DFT results

Q: What does DFT-PBEsol give for Ag3AsS3Te (R3m)?
A: The ΔHf is 0.12 eV per atom.

Q: What does DFT-PBEsol give for orthorhombic ordered CdSe0.625S0.125Te0.25 (F222)?
A: The ΔHf is -0.40 eV per atom.

Task: estimate the DFT-PBEsol result for tetragonal Cs2La2Bi2S (I4/mmm).
Answer: ΔHf -1.07 eV per atom

Task: estimate the optPBE-vdW result for tetragonal Zr2RhNiCu2In2 (P-4m2).
Answer: ΔHf -0.39 eV per atom

Q: What does DFT (LDA) give for PtRhNiAl3 (P4mm) (remark: doubtful: it includes the strain energy of another functional's geometry)?
A: The ΔHf is -0.91 eV per atom.

Q: What does r2SCAN+rVV10 give for LaPt4In (Cmmm)?
A: The ΔHf is -0.89 eV per atom.

Q: What does rev-vdW-DF2 give for trigonal SnIn4S7 (P-3m1)?
A: The ΔHf is -0.63 eV per atom.

Q: What does PET-OMAD-S (machine-learned potential) give for monoclinic Ag2HgSnSSe3 (Cm)?
A: The ΔHf is -0.21 eV per atom.

Task: estimate the hybrid DFT (HSE06) result for Cu2SnS2Se (Cmc21) (remark: doubtful: it includes the strain energy of another functional's geometry).
Answer: ΔHf -0.40 eV per atom

Task: estimate the TM result for Ba2SnAl (R3m) (remark: doubtful: it includes the strain energy of another functional's geometry).
Answer: ΔHf -0.38 eV per atom

Q: What does DFT (r2SCAN) give for monoclinic Sc3VN4 (P2/c)?
A: The ΔHf is -1.96 eV per atom.

Q: What does mBEEF give for monoclinic Ru2Ge3 (C2/c) (remark: doubtful: it includes the strain energy of another functional's geometry)?
A: The ΔHf is -0.27 eV per atom.

Task: estimate the SevenNet-0 (machine-learned potential) result for monoclinic Ca8Te3SeF8 (C2/m).
Answer: ΔHf -2.99 eV per atom

Task: estimate the DFT (LDA) result for CsRbOsO4 (I-4) (remark: doubtful: it includes the strain energy of another functional's geometry).
Answer: ΔHf -1.57 eV per atom

Task: estimate the MS1 result for orthorhombic ordered Sr2InAu3Sn1.5Ge2.5 (Fmm2) (remark: doubtful: it includes the strain energy of another functional's geometry).
Answer: ΔHf -0.58 eV per atom

Task: estimate the r2SCAN+D3(BJ) result for monoclinic AsSF (P2_1).
Answer: ΔHf -1.08 eV per atom

Q: What does PET-MAD-S 1.6 (machine-learned potential) give for HfMoCN (R3m)?
A: The ΔHf is -0.90 eV per atom.

Task: estimate the rVV10 result for trigonal MoNbSeTe3 (P3m1).
Answer: ΔHf -0.38 eV per atom

Task: estimate the DFT-PBEsol result for tetragonal CaAgPb2 (P4/nmm).
Answer: ΔHf -0.29 eV per atom

Task: estimate the SevenNet-0 (machine-learned potential) result for trigonal VPt2SSe5 (P3m1) (remark: doubtful: it includes the strain energy of another functional's geometry).
Answer: ΔHf -0.47 eV per atom

Task: estimate the PET-OMAD-S (machine-learned potential) result for Pb3CdS4 (R-3m).
Answer: ΔHf -0.54 eV per atom

Task: estimate the hybrid DFT (HSE06) result for tetragonal Ag8Tl (I4/mmm).
Answer: ΔHf 0.02 eV per atom

Q: What does DFT-PBEsol give for orthorhombic Pd4NiCuSn2 (Pmmm)?
A: The ΔHf is -0.40 eV per atom.

Task: estimate the DFT (r2SCAN) result for monoclinic PdPt2Ni4 (C2/m).
Answer: ΔHf -0.04 eV per atom